- GaInSc₂B₂N₆ (space group C2): PET-MAD-S 1.6+D3(BJ) (machine-learned potential) ΔEf -0.86 eV/atom
- ilmenite cadmium metastannate: LDA ΔEf -1.60 eV/atom
- Ga₃InN₄ (space group Amm2): SevenNet-0 (machine-learned potential) ΔEf -0.31 eV/atom
- NbTa₂CN₂ (space group Pm): rVV10 ΔEf -0.89 eV/atom
- GaEu₃O (space group Pm3̄m): r²SCAN+rVV10 (remark: doubtful: it includes the strain energy of another functional's geometry) ΔEf -1.55 eV/atom
- Zn₂Ge₂Se₃Te₃ (space group Cm): PET-OMat-S (machine-learned potential) (remark: doubtful: it includes the strain energy of another functional's geometry) ΔEf -0.14 eV/atom
- SnCe₃O₈ (space group C2/m): MACE-MPA-0+D3(BJ) (machine-learned potential) ΔEf -3.15 eV/atom
- PtMnSi (space group F-43m): PBE (remark: doubtful) ΔEf -0.39 eV/atom
- Ge₂SiC (space group Cm): LAK (remark: doubtful: it includes the strain energy of another functional's geometry) ΔEf 0.51 eV/atom
- Al₄AsPSb₂ (space group Pm): r2SCAN (remark: doubtful: it includes the strain energy of another functional's geometry) ΔEf -0.44 eV/atom
- lead(II) zirconate (PbZrO₃) (space group Amm2): PBE ΔEf -2.48 eV/atom
- ZnPbSSe (space group Pmm2): PET-OMat-S (machine-learned potential) ΔEf -0.45 eV/atom
- Pb₃TeO₆ (space group Cmcm): rev-vdW-DF2 ΔEf -1.12 eV/atom
- AlB₂N₃ (space group R3̄c): SCAN (remark: doubtful: it includes the strain energy of another functional's geometry) ΔEf -1.22 eV/atom
- nickel monosilicide (NiSi) (space group P6₃/mmc): RPBE (remark: doubtful: it includes the strain energy of another functional's geometry) ΔEf -0.34 eV/atom [experimental value: NiSi (Pnma): formation enthalpy -85.3 kJ/mol (298 K)]
- AlB₃N₃As (space group Imm2): rev-vdW-DF2 ΔEf -0.70 eV/atom
- Al₃As₂Sb (space group C222): PBEsol ΔEf -0.30 eV/atom
- BeHg₂MgS₄ (space group P3m1): PBEsol ΔEf -0.60 eV/atom
- Ti₂FeO₃Se (space group Cm): PBEsol ΔEf -2.00 eV/atom
- Ag₂ClF (space group P4/mmm): PET-MAD-S 1.6 (machine-learned potential) ΔEf -0.87 eV/atom
- TaTiCa₂O₆ (space group P4/mmm): PBE ΔEf -2.99 eV/atom
- PdNi3Si4 (space group Pm): PBE (remark: doubtful: it includes the strain energy of another functional's geometry) ΔEf -0.46 eV/atom
- MnLu₂BaF₁₀ (space group I4/mmm): PBE+U ΔEf -4.12 eV/atom
- CoSrAsO₂ (space group P4/mmm): LDA (remark: doubtful: it includes the strain energy of another functional's geometry) ΔEf -1.00 eV/atom
- ZrMnNi2 (space group Amm2): PET-OMat-S (machine-learned potential) ΔEf -0.19 eV/atom
- Hf3Zr2C5 (space group C2/m): PBE ΔEf -0.98 eV/atom
- β-Li2TiO3 (space group C2/c): RPBE (remark: doubtful: it includes the strain energy of another functional's geometry) ΔEf -2.51 eV/atom [experimental value: formation enthalpy -1670.7 kJ/mol (298.15 K)]
- Sn₆SiO₈ (space group P6₃mc): MACE-MPA-0 (machine-learned potential) ΔEf -1.73 eV/atom
- HfSi₇C₈ (space group Pm): PET-OMAD-S+D3(BJ) (machine-learned potential) ΔEf -0.19 eV/atom
- NbN (space group Fm-3m): LDA ΔEf -1.42 eV/atom [experimental value: NbN (phase not stated): formation enthalpy -236.4 kJ/mol (298.15 K)]
- AgCoMnGe (space group F4̄3m): AM05 ΔEf 0.20 eV/atom
- rock-salt indium monoantimonide: PBEsol ΔEf 0.01 eV/atom [experimental value: InSb (F-43m): formation enthalpy -7.44 kcal/mol (298 K)]